DFT results

gaseous Fe(C6H6)(C4H6), name: (benzene)(butadiene)iron | ωB97M-V//ωB97X-D3(BJ) (remark: the ion is at best metastable) | Fe-centred 3d character of the orbital holding the additional electron in the structurally relaxed anion 92 % | RMS radius of the excess-electron orbital in the relaxed anion 1.1 Å